First-principles data

Task: estimate the r2SCAN-D4//rev-vdW-DF2 result for solid Al(C5H7O3)3 (C5H7O3 has SMILES COC(=O)C=C(C)[O-]) (P-1 phase, molecular solid, 2 formula units in each primitive cell) (remark: the same calculation in rev-vdW-DF2 missed its lab check on differences between like compounds; melting and decomposition are ignored; this method overstates metal-organics' vapor pressures, on average over tenfold).
Answer: vapour pressure at 25 °C expressed as log₁₀(p/Pa) -2.2, vapour pressure at 75 °C expressed as log₁₀(p/Pa) 1.0, vapour pressure at 125 °C expressed as log₁₀(p/Pa) 3.4 and vapour pressure at 175 °C expressed as log₁₀(p/Pa) 5.2

Q: What does r2SCAN+rVV10 give for polar orthorhombic (Pca21) HfO2 with La on 3.12% of the cation sites and P on 3.12% of the cation sites (stress-free, one quasi-random Hf30LaPO64 cell, uniform polarization reversal through the tetragonal structure) (remark: the tetragonal structure is distorted)?
A: The average volume per cation in the transition-state structure is 33.76 Å3 and the calculated bandgap (at the transition state) is 4.80 eV.

Task: estimate the harmonic transition-state theory on r2SCAN+rVV10//rev-vdW-DF2 result for the elementary step SiBr2CH3* → CH3* + SiBr2* over the Si termination of hexagonal MoSi2(10-11) (remark: the same calculation in rev-vdW-DF2 missed its lab check on barriers; only an estimate, as no saddle converged).
Answer: 200 °C forward rate constant, log10(k/s⁻¹) 5.8, 300 °C forward rate constant, log10(k/s⁻¹) 6.9, 400 °C forward rate constant, log10(k/s⁻¹) 7.7 and log10 of the reverse reaction rate per site in s⁻¹ at unit coverages and 300 °C 2.4

Q: What does DD-r2SCAN give for the (C_{O} + Zn_{Al}) complex in alpha-Al2O3 (space group R-3c) (most favourable atomic arrangement for each defect charge) (remark: not checked against measurements)?
A: The relaxation volume at charge -1, Fermi level at the top of the valence band is 10.6 Å3 and the Ω_rel for q = -1 with EF at the conduction-band minimum is 2.5 Å3.